| Compound | Space group | Method | Remark | Result |
|---|---|---|---|---|
| LaSbOSe2 | P4/nmm, tetragonal | r2SCAN+rVV10 | - | nearest-neighbour bond length d(La–O) 2.38 Å; nearest-neighbour bond length d(Sb–Se) 2.53 Å |
| LaMg5Sb4 | P-3m1, trigonal | r2SCAN+rVV10 | metallic, and in good metals electrons carry most of the heat | B/G ratio 2.42; longitudinal sound velocity 4.12 km s⁻¹; shear wave velocity 2.13 km s⁻¹; average sound velocity 2.38 km s⁻¹; ΘD 235 K; κ_min 0.51 W/mK |